{"formula": "thortveitite-type Cd2As2O7", "xc": "GGA-PBEsol", "shortest Cd nearest-neighbour distance [Å]": 2.235, "longest Cd bond length in the first coordination shell [Å]": 2.344}
{"formula": "monoclinic Mg2CdZn3O6", "sg": "Cm", "xc": "r²SCAN", "shortest Cd nearest-neighbour distance [Å]": 2.157, "longest Cd bond length in the first coordination shell [Å]": 2.174}